Simulation summary

bare a-InGaZnO4, surface Zn atom (bonded to 3 O, and to Cl of the adsorbate; 1.5 Å below the adsorbate-free surface's top heavy atom; one of 2 alike) beside reacted HCl (split into Cl (on Zn) and H (on O)), coverage 0.86 per nm² | r2SCAN ΔSCF on r2SCAN+rVV10 geometries (remark: its lab check passed, but had no case like this; one small patch, and a learned potential made the glass; other products may be lower) | XPS chemical shift of Zn 2p3/2 from the substrate component 0.34 eV | initial-state contribution to the Zn 2p3/2 core-level shift relative to the substrate peak 0.18 eV | final-state contribution to the Zn 2p3/2 core-level shift relative to the substrate peak 0.16 eV